cadmium mercury selenide (CdHg2Se3) [P3m1] | GGA-PBEsol | volume: 28.6 Å³/atom
Cd2LaZn3 intermetallic [P6/mmm] | r²SCAN-L | volume: 20.7 Å³/atom
sodium ruthenium fluoride (NaRuF6) [R-3], (0001) biaxial strain, ε = -0.5% | GGA-PBEsol (remark: doubtful: it relaxed to a cell whose proportions differ from the given one's by over 8%) | lowest optical phonon at the zone centre (negative if imaginary): 43.91 cm⁻¹
LaScIr intermetallic [P4/nmm] | HSE12 | density of states within about 0.2 eV of the Fermi level: 0.792 states/eV per atom